ZrHf$_2$N [Cmmm, no. 65], (100) surface plane, 9.6-Å-thick slab / DFT-PBEsol / average DOS within approximately ±0.2 eV of the Fermi level: 0.796 states/eV per atom
V2CrB6 [P6/mmm], Ta substituting for V, 1 in 12 / OFR2 (remark: doubtful: it includes the strain energy of another functional's geometry) / substitution energy: 0.45 eV
FeSc$_2$Si$_2$ [C2/m, no. 12], (010) surface plane, 5.9-Å-thick slab / DFT-HSE06 / average DOS within approximately ±0.2 eV of the Fermi level: 0.311 states/eV per atom / spin polarisation of the electronic states near the Fermi level: -4.17 % / highest spin moment of any atom: 2.889 μ_B
SnAgY$_2$ [P4/mmm, no. 123], neutral missing yttrium atom (VY), 32-atom simulation cell / WC / average DOS within approximately ±0.4 eV of the Fermi level: 0.742 states/eV per atom
GaCu$_4$Pd$_7$ [P$\bar{3}$m1, no. 164], (10$\bar{1}$0) surface plane, 11.0-Å-thick slab / HISS / average DOS within approximately ±0.2 eV of the Fermi level: 0.251 states/eV per atom
Mn$_4$TiSc [F$\bar{4}$3m, no. 216], neutral missing scandium atom (VSc), 24-atom simulation cell / DFT-r2SCAN (remark: doubtful) / average outward movement of the atoms coordinating the defect site: 0.038 Å / largest host-atom relaxation distance: 0.059 Å
Bi$_4$Ga$_4$CdS [R3m, no. 160], (010) surface plane, 4.4-Å-thick slab / r²SCAN+D4 / surface energy per unit area: 0.39 J/m2
WO2Cl2 [Cc], sheet, 1 layer / r²SCAN+rVV10 / cleavage energy: 0.18 J/m2